First-principles data

amorphous In-Ga-Zn oxide (In:Ga:Zn = 4:2:3), O atom (bonded to 1 In and 2 Ga; 3.44 Å from the defect) at interstitial H (charge -1; as H on metal; nearest metals In at 1.9 Å, In at 1.9 Å, Zn at 3.5 Å, Zn at 3.5 Å and In at 3.6 Å) by HSE06 on r2SCAN geometries (remark: such values missed their lab check; a learned potential made the glass; usually not the lowest form at this charge; includes a lasting rearrangement of the glass) -> NQCC C_Q for ¹⁷O 5.10 MHz
gas-phase reaction IrCp(CO)(PH3) → IrCp(CO) + PH3 by ωB97M(2)//PBE0-D3(BJ) (remark: not checked against measurements; a ground state's spin is unsure) -> BDE_298 262.2 kJ/mol
cobalt (Co) [P63/mmc, No. 194], free-standing 0.74 nm thick (11-20) film, conduction along [1-100] at 300 K, 6 atomic planes thick by r2SCAN on rescaled PBEsol geometries (remark: not checked against measurements) -> width-normalized ballistic conductance 8.54 G₀/nm, Sharvin conductance per unit cross section GSh/A 0.890 ×10¹⁵ S/m², ballistic conductance per unit area relative to bulk 0.865, conductivity normalised by its bulk value at the same constant τ 0.880, ratio of majority-spin to total ballistic conductance 59 %
2-atom Pt cluster on the bare m-HfO2(-111) surface, lowest total energy among the structures sampled, no cluster-surface reaction by PBEsol (remark: the same calculation in r2SCAN+rVV10 missed its lab check; a lower structure may have been missed; the program warned about an electronic state) -> cluster binding energy per atom with respect to atoms in vacuum (> 0 if bound) 3.98 eV
OH⁻ attack on a Si(OH)3-NHSi(CH3)3 cluster representing SiCN with Si–N bond rupture in aqueous medium, microsolvated by 3 extra waters, 1 mol/L etchant, associative route by r2SCAN-D4/SMD//B3LYP-D4 (remark: this method missed its lab check; the change with temperature is unreliable; ωB97M-V's Si-N barriers are far below those from measured etch rates) -> log10 k (Eyring, per bond, k in s⁻¹, 80 °C, 1 M etchant) 4.6
bare Cu(100), ordered monolayer of the phosphonic acid C6H7O3P (R-PO(OH)2 → RPO3H* + ½ H2, R = phenyl), 3.94 molecules per nm², 2 per cell by rev-vdW-DF2 (remark: this kind of calculation missed its lab check) -> z_max(molecules) − z_max(uncoated surface), excluding H atoms 7.0 Å
step NH3* + I* → NH2* + HI* on NbSi2(10-12) with Si termination by harmonic transition-state theory on rev-vdW-DF2 (remark: this method missed its lab check on barriers) -> log10 of the forward rate constant in site⁻¹ s⁻¹ at 200 °C and unit coverages -0.1, log10 of the forward rate constant in site⁻¹ s⁻¹ at 300 °C and unit coverages 2.1, log10 of the forward rate constant in site⁻¹ s⁻¹ at 400 °C and unit coverages 3.7, lg(k_rev/s⁻¹) at 300 °C, site-normalised, unit coverages 9.1
Langmuir–Hinshelwood step cyclo[CCCH2CHCCHCH2CH](a) + O(a) → cyclo[CCCH2CHCCCH2CH](a) + OH(a) over Ir(111) by harmonic transition-state theory on r2SCAN+rVV10//rev-vdW-DF2 (remark: the same calculation in rev-vdW-DF2 missed its lab check on barriers; a much lower path may exist) -> log10 of the forward rate constant in site⁻¹ s⁻¹ at 200 °C and unit coverages -2.8, log10 of the forward rate constant in site⁻¹ s⁻¹ at 300 °C and unit coverages 0.1, log10 of the forward rate constant in site⁻¹ s⁻¹ at 400 °C and unit coverages 2.1, lg(k_rev/s⁻¹) at 300 °C, site-normalised, unit coverages 0.4
4L-MoS2 (AbA CaC AcA CbC), stacking listed bottom to top, anions in uppercase by HSE06 on r2SCAN+rVV10 geometries (remark: not checked against measurements) -> calculated bandgap energy 1.56 eV
3C-silicon carbide, Si vacancy defect (Vac_Si), total spin moment of 2 μB in the 0 charge state and 3 μB in the -1 charge state, with a metastable structure in the 0 charge state by DD-r2SCAN (remark: may be a broken-symmetry spin state; such barriers missed their lab check, and real ones can be far lower) -> classical electron capture barrier at charge 0 from the configuration coordinate diagram 0.76 eV, Marcus barrier for electron capture in charge state 0 0.75 eV, hole capture barrier Eb (classical, CCD, initial charge state q = -1) 1.92 eV, Marcus activation energy for hole capture by the defect in charge state -1 1.80 eV
Ti(NH)Br4* → TiBr4* + NH* on N/Ti-terminated TiN(100) by rev-vdW-DF2 (remark: this method puts whole depositions too far uphill) -> reaction energy for separately adsorbed reactants and products 0.34 eV
Sr:HfO2 in the antipolar Pbca phase, 3.12 cation% Sr, with compensating V_O on 1.56% of O sites, polar-phase (111) in-plane lattice, ε∥ = -2%, this phase in its lowest-energy epitaxial orientation, single quasirandom Hf31SrO63 supercell by r2SCAN+rVV10 -> effective coordination number (ECN) of Sr 6.1, average bond length of Sr 2.432 Å, effective coordination number (ECN) of Hf 6.7, average bond length of Hf 2.117 Å, effective coordination number (ECN) of O 3.4, average bond length of O 2.118 Å
amorphous In-Ga-Zn oxide (In:Ga:Zn = 2:2:1), mean spectrum of 8 random O atoms, defect-free, quenched sample 1, 1 eV broadening, energy scale calibrated to ZnO's measured peak by r2SCAN with half a core hole (remark: such values missed their lab check; a learned potential made the glass) -> onset energy of the oxygen K-edge NEXAFS spectrum at the 0.25 Mb level 531.91 eV, intensity-weighted mean energy of the O K-edge absorption (528–548 eV) 538.63 eV, energy position of peak 1 of 2 in the O K-edge X-ray absorption near-edge structure 534.1 eV, energy of the 2nd of 2 maxima in the oxygen K-edge X-ray absorption spectrum 537.5 eV
clean amorphous InGaZnO4 surface, In atom (bonded to 3 N, and to 2 O of the surface) of intact adsorbed In(NMe2)3, surface coverage 0.86 nm⁻² by r2SCAN ΔSCF on r2SCAN+rVV10 geometries (remark: its lab check passed, but had no case like this; one small patch, and a learned potential made the glass; its calibration, in a metal, may not carry over) -> In 3d5/2 binding energy (referenced to the vacuum level of the adsorbate-free surface, calibrated to one measured line) 450.70 eV
indium-doped wurtzite Al0.67Sc0.33N (16.7% of cation sites), σ = 0, single SQS configuration, Al24Sc16In8N48 by r2SCAN -> ε11^S (static, ⊥ c) 9.99, c-axis static dielectric constant, strain-clamped 13.18
reaction MoOCl4(g) + 4 SiHCl3(g) + 3 H2(g) → MoSi2(s) + SiCl4(g) + SiCl3OH(g) + 9 HCl(g) by ωB97M-V with measured sublimation enthalpies and rev-vdW-DF2's formation energy of the solid (remark: this method missed its lab check) -> enthalpy change of the reaction at 298 K 0.15 eV
thermal atomic layer deposition of TiAl on the Al-terminated (110) surface of γ-TiAl by sequential exposure to TiI4 and Al(C2H5)3, doses: 10 Pa for 2 s then 100 Pa for 10 s, with 5 s purges by a mean-field microkinetic model on rev-vdW-DF2 (worse than guessing on published processes) (remark: this model missed its lab check; saturation is unsure, as dense layers rebuild the surface; the cycles deposit an excess of the co-reactant's metal, with solid C favoured; the co-reactant alone keeps depositing its own metal) -> net number of Al atoms deposited per unit area per cycle at 400 °C 34 atoms/nm², net number of Ti atoms deposited per unit area per cycle at 400 °C 0.10 atoms/nm²
decomposition of adsorbed SiCl2N(C(CH3)(NCH(CH3)2))(CH(CH3)2) to adsorbed SiClN(C(CH3)(NCH(CH3)2))(CH(CH3)2) and an adsorbed chlorine atom on the Ni/Si-terminated (111) surface of NiSi by rev-vdW-DF2 (remark: the barrier may be too low, as DFT didn't follow the whole path) -> breaking Si-Cl bond distance at the TS 2.68 Å, TS imaginary mode frequency with a frozen slab (absolute value) 26 1/cm, net Bader charge on the adsorbate in the activated complex -1.45 e, ΔE_ZPE‡ for the forward reaction -0.07 eV
gas-phase ion-pair formation e⁻ + Ta(NtBu)(NEt2)3 → Ta(NEt2)3⁺ + NtBu⁻ + e⁻ by B2GP-PLYP-D3(BJ)//ωB97X-D3(BJ) (remark: not checked against measurements) -> thermodynamic energy threshold E_thr at 0 K 10.84 eV
gas-phase dissociative electron attachment e⁻ + VCp → V + Cp⁻ by r2SCAN-D4//ωB97X-D3(BJ) (remark: not checked against measurements; a ground state's spin is unsure) -> thermodynamic energy threshold E_thr at 0 K 2.32 eV
gas-phase dissociative ionization e⁻ + InCl(NEt2) → In(NEt2) + Cl⁺ + 2 e⁻ by PBE0-D3(BJ)//ωB97X-D3(BJ) (remark: not checked against measurements) -> thermodynamic energy threshold E_thr at 0 K 15.50 eV
(2×2)-O_hcp/Ru(0001) at θ_O = 0.25, C atom (in C7H9; bonded to 3 C, and to Ru of the surface) of the adsorbed product of the step Ru(EtCp)2 → Ru(EtCp)* + EtCp*, surface coverage 0.99 nm⁻² by r2SCAN ΔSCF on r2SCAN+rVV10 geometries (remark: its lab check passed, but had no case like this; the product may have lower forms) -> C 1s BE (vs. EF, one-point calibration to experiment) 284.30 eV
Ga(NMe2)3 adsorbed on hydroxylated wurtzite ZnO(10-10), with 3.0 terminal OH, 3.0 bridging OH and 3.0 H2O per nm², molecularly adsorbed at 0.75 per nm² by HSE06-D3//r2SCAN+rVV10 (remark: not checked against measurements; counts from the monomer, though the vapour can be largely dimers; at best metastable, as a reacted form is lower in r2SCAN+rVV10; a bond of the surface opens) -> adsorption energy, defined as E(adsorbate/surface) − E(surface) − E(free adsorbate) -1.60 eV
an isolated pair of neutral Be and Cr atoms, lowest electronic state found, spin-unrestricted by scalar-relativistic CCSD(T) (remark: unlike r2SCAN's) -> number of spin-up minus spin-down electrons with the atoms 0.45 Å apart 2, number of spin-up minus spin-down electrons with the atoms 0.5 Å apart 2, number of spin-up minus spin-down electrons with the atoms 0.6 Å apart 2, number of spin-up minus spin-down electrons with the atoms 0.7 Å apart 2, number of spin-up minus spin-down electrons with the atoms 0.8 Å apart 2, number of spin-up minus spin-down electrons with the atoms 0.9 Å apart 2
cubic Laves phase Al2La [Fd-3m], r2SCAN structure by r2SCAN + Boltzmann transport with a constant mean free path (remark: this method missed its lab check) -> Hall carrier density at 295 K from the absolute value of the average Hall coefficient 1.59 ×10²² cm⁻³, Hall mobility μH at 295 K per nanometer of mean free path 2.38 cm²/(V s)
F-adsorbed RuAl(110) (θ = 1.0 F/nm², initially adsorbate-free surface), 1.00 nm^2 surface supercell by r2SCAN+rVV10 (remark: r2SCAN+rVV10's magnetism here may be an artefact; this method missed its lab check on level shifts) -> Φ 4.97 eV, change in surface work function compared with the surface before modification 0.13 eV
LiRhIn2 [Fm-3m, No. 225] by PBEsol -> unit-cell edge length a 6.425 Å
Ge(100)-(2×1), with one H on each dimer atom, band of the antisymmetric C-H stretch of CH3 bonded to Si (6 modes per cell) at the reacting site after the step Ge-H* + SiMe3(NMe2) → Ge-SiMe3* + HNMe2, 1.3 nm² cell by PBEsol (remark: not checked against measurements; the product may have lower forms; rough, from few k-points) -> in-plane IR intensity per cell (x + y) 17 km/mol
a-Si3N4 surface bearing 4.3 NH2 groups and 4.3 NH groups per nm², reaction N-H* + Ru(EtCp)(dmpd) → N-Ru(EtCp)* + Hdmpd (Ru(EtCp)(dmpd) = (2,4-dimethylpentadienyl)(ethylcyclopentadienyl)ruthenium) at a full inhibitor layer of acetic acid (bound by AcOH + NH2* → C2H3O2* + NH3; 4.3 per nm²), less one molecule per cell,, supercell area 1.16 nm², p_gas = 10 Pa by transition-state theory on rev-vdW-DF2//r2SCAN+rVV10 (remark: not checked against measurements; from a constrained structure, not a true saddle; its edge-sharing tetrahedra may be unusually reactive; one patch of a glass that a learned potential made; the slab has a lower form; with estimated vibrations) -> activation energy of the reaction from the adsorbed state, from the local Arrhenius slope at 250 °C 3.19 eV, log10 of the rate constant from the adsorbed state in s⁻¹ at 250 °C -16.5, log10 kr (reverse reaction, kr in s⁻¹) at 250 °C 4.7, lg of the reactive collision probability at the surface at 250 °C -27.7
single silicon solute atom on a substitutional site 2.5 Å below the (111) surface of molybdenum by r2SCAN+rVV10 on rescaled rev-vdW-DF2 geometries (remark: the same calculation in rev-vdW-DF2 missed its lab check on pure metals; run without spin, though it may be magnetic) -> substitutional formation energy E_form (Si supplied by solid silicon, Mo removed to solid molybdenum) -0.07 eV, seg. energy (ref. like site at depth 5.2 Å, negative favors this site) 0.03 eV
O2 as a molecular interstitial in an amorphous In2O3 matrix by HSE06 (relaxed in HSE06) (remark: a learned potential made the glass; not checked against measurements, and a related check on crystals missed) -> standard deviation over sites beside voids of the effective correlation energy U 0.56 eV
aqueous cleavage of the Hf-O bond of Hf(OH)3-OAl(OH)2(H2O) (a cluster model of doped or mixed HfO2) by HCl, with 3 extra waters treated explicitly, 1 mol L⁻¹ preassembled etchant, metal first coordinates the incoming group by PBE0-D3(BJ)/SMD//B3LYP-D4 (remark: this method missed its lab check; the metal has fewer neighbors than in many solids, so may react far more easily than its film; the metal may hold too few waters; ωB97M-V's barriers on metals are below measured ones; forms with a further bridge, which can be much lower, were left out) -> largest free energy barrier at 25 °C measured from the reactants or any preceding minimum 58.1 kJ/mol, log10 k (Eyring, per bond, k in s⁻¹, 25 °C, 1 M preassociated etchant) 2.6